Computed values

At the PBEsol+D3(BJ) level, SrMg₆Au₄ [P6̄m2] shows a density of states within about 0.4 eV of the Fermi energy of 0.438 states/eV per atom. At the r2SCAN+D3(BJ) level, the neutral V_{Y} defect in LaYP₂ [R3̄m] (cell size N_atoms = 28) shows a density of states within about 0.4 eV of the Fermi energy of 0.439 states/eV per atom. According to r2SCAN, the neutral V_{Pd} defect in Ti₂Pd₂Ni₂InAl [P4̄m2] (cell size N_atoms = 32) has a density of states within about 0.4 eV of the Fermi energy of 0.738 states/eV per atom. At the vdW-DF-C09 level, the neutral V_{Sc} defect (14-fold site) in Sc₄Zn₃Al [R3̄m] (cell size N_atoms = 32) shows a density of states within about 0.4 eV of the Fermi energy of 0.786 states/eV per atom. According to r2SCAN, the Ca_{La} defect (12-fold site) in La₅Cu₂Bi [I4/mcm] (substituted fraction x = 1/20) (remark: doubtful: the cells may differ in a second way, such as a distortion that only some of them made, so their differences needn't come from the stated change) has a density of states within about 0.4 eV of the Fermi energy of 1.035 states/eV per atom. At the HSE06 level, the Co_{Si} defect in Fe₂Al₃Si [Fd3̄m] (substituted fraction x = 1/4) shows a density of states within about 0.4 eV of the Fermi energy of 0.270 states/eV per atom, a spin polarization near the Fermi level of 6.20 %, a cell spin magnetic moment of 16.65 μ_B and a maximum local spin moment of 2.354 μ_B. At the PBEsol level, the Mo_{Fe} defect in Fe₂B [I4/mcm] (substituted fraction x = 1/16) shows a density of states within about 0.4 eV of the Fermi energy of 0.883 states/eV per atom, a spin polarization near the Fermi level of -4.99 %, a cell spin magnetic moment of 22.36 μ_B and a maximum local spin moment of 1.888 μ_B. At the PBEsol level, the Ge_{Si} defect (site 2 of 3) in TiNbNi₂Si₄ [P4mm] (substituted fraction x = 1/16) shows a density of states within about 0.4 eV of the Fermi energy of 0.645 states/eV per atom.